Computed values

With HSE06 on r2SCAN geometries, we obtain for a Ga atom (bonded to 4 O; 3.70 Å from the defect) at an O vacancy holding two H (charge +2; as one H on metal and a hydroxyl; the missing O was bonded to 1 In, 1 Ga and 1 Zn; nearest metals Ga at 1.8 Å, In at 2.1 Å, Zn at 2.6 Å, Ga at 3.1 Å and Zn at 3.8 Å) in low-density a-InGaZnO$_{4}$ (ρ = 4.75 g/cm³) (remark: such values missed their lab check; a learned potential made the glass) a ⁷¹Ga QCC (C_Q) of 22.3 MHz.